GGA-PBEsol gives Ca2Zn2SiGe (P-6m2, hexagonal) (remark: without LO-TO splitting) an ω_max(Γ) of 314 cm^-1.

GGA-PBEsol gives RbMgSb (P4/nmm) (remark: without LO-TO splitting) an ω_max(Γ) of 258 cm^-1.

PET-MAD-S 1.6 (machine-learned potential) predicts that InGa5P3Sb3 (P3m1) (-3% biaxial strain in the (11-20) plane) (remark: without LO-TO splitting) has an ω_max(Γ) of 384 cm^-1.

GGA-PBEsol gives YbNi4Cd (F-43m) (remark: without LO-TO splitting) an ω_max(Γ) of 314 cm^-1.

GGA-PBEsol predicts that wolframite-type ScNbO4 (P2/c) (+1% biaxial strain in the (001) plane) (remark: without LO-TO splitting) has an ω_max(Γ) of 796 cm^-1.

GGA-PBEsol gives PbHg3S2Te2 (R3m) (remark: doubtful: differences from other cells or methods may come from unequal k-meshes, smearings or other settings; without LO-TO splitting) an ω_max(Γ) of 234 cm^-1.

r²SCAN predicts that defect chalcopyrite CdAl2Te4 (remark: without LO-TO splitting) has an ω_max(Γ) of 325 cm^-1.

r²SCAN+D3(BJ)-ATM gives Ca2ThS4 (Cmmm) (remark: without LO-TO splitting) an ω_max(Γ) of 288 cm^-1.

GGA-PBEsol predicts that Li2MgCdN2 (R3m) (remark: without LO-TO splitting) has an ω_max(Γ) of 526 cm^-1.

MACE-MPA-0 (machine-learned potential) gives HfSn2 (Cmcm, orthorhombic) (remark: without LO-TO splitting) an ω_max(Γ) of 176 cm^-1.

GGA-PBEsol predicts that Cu3AsSe3S (R3m, rhombohedral) (remark: without LO-TO splitting) has an ω_max(Γ) of 310 cm^-1.

PBE0 gives alpha-Al4SiC4 (+1% uniaxial strain along [1-100]) (remark: without LO-TO splitting) an ω_max(Γ) of 931 cm^-1.

GGA-PBEsol predicts that NaHf2N3 (P-3m1, trigonal) (remark: without LO-TO splitting) has an ω_max(Γ) of 640 cm^-1.

r²SCAN predicts that Ga3AlP2As2 (Amm2, orthorhombic) (remark: without LO-TO splitting) has an ω_max(Γ) of 430 cm^-1.

r²SCAN predicts that Al7As4Sb3 (R3m, rhombohedral) (remark: without LO-TO splitting) has an ω_max(Γ) of 378 cm^-1.

r²SCAN gives Ba4CdTe5 (I4/mmm, tetragonal) (on the lattice of Ba4SrTe5) (remark: without LO-TO splitting) an ω_max(Γ) of 146 cm^-1.

GGA-PBEsol gives Nb2Pt3 (Immm, orthorhombic) (remark: without LO-TO splitting) an ω_max(Γ) of 220 cm^-1.

r²SCAN predicts that ZnCuP2O7 (P1, triclinic) (remark: without LO-TO splitting) has an ω_max(Γ) of 1147 cm^-1.

GGA-PBEsol gives MgCdO2 (R3m) (remark: without LO-TO splitting) an ω_max(Γ) of 551 cm^-1.

PBEsol+D4+SOC gives RbK4AuSb2 (R-3m, rhombohedral) (remark: without LO-TO splitting) an ω_max(Γ) of 177 cm^-1.

GGA-PBEsol gives dipotassium monosulfide (Pnma, orthorhombic) (remark: without LO-TO splitting) an ω_max(Γ) of 206 cm^-1.

PET-OMat-S (machine-learned potential) gives NaSbSe2 (R-3m) (+0.75% biaxial strain in the (11-20) plane) (remark: without LO-TO splitting) an ω_max(Γ) of 180 cm^-1.

r²SCAN predicts that Cd4HgTe5 (I-4, tetragonal) (remark: without LO-TO splitting) has an ω_max(Γ) of 149 cm^-1.

optB88-vdW gives NaInTe2 (I-42d) (remark: without LO-TO splitting) an ω_max(Γ) of 181 cm^-1.